Calculated properties

| Crystal | Symmetry | System | Method | Remark | Isotropic component of the ¹⁷⁷Hf hyperfine tensor [MHz] | ¹⁷⁷Hf anisotropic hyperfine parameter b (A∥ = a + 2b) [MHz] |
|---|---|---|---|---|---|---|
| ferroelectric orthorhombic hafnium dioxide | - | complex of hafnium-site zirconium and hafnium-site zirconium, charge -1, spin 1/2, about C1 symmetry, nucleus: Hf with 7 O at 2.06 to 2.23 Å, 3.51 Å from the atom with the most spin | PBEsol on HSE06 geometries | hardly checked against measurements for such a metal; the electron may be partly the host's own; the isotropic part lacks core polarization | 28.4 | -0.86 |
| HfZrO4 | Pc | La on Hf's site next to La on Zr's site, polar orthorhombic phase, Hf and Zr in alternate (001) planes, charge -1, spin 1/2, about C1 symmetry, nucleus: Hf with 7 O at 1.99 to 2.23 Å, 2.21 Å from the atom with the most spin | HSE06 | this charge is never the stable one; the defect's images may have set the spin's place; the isotropic part lacks core polarization | -23.8 | -0.80 |
| hafnon (hafnium orthosilicate) | - | hafnium-site lanthanum, charge 0, spin 1/2, about C1 symmetry, nucleus: Hf with 8 O at 2.03 to 2.30 Å, 2.09 Å from the atom with the most spin | PBEsol on HSE06 geometries | the defect's images may have set the spin's place; the isotropic part lacks core polarization | -12.2 | -0.42 |